First-principles data

In6P5As (C222) was studied in PET-MAD-S 1.6 (machine-learned potential), where its ΔH_f equals -0.37 eV per atom.
Within DFT-r2SCAN, CaIrMnSi2 (I-4m2) is found to have a ΔH_f of -0.77 eV per atom.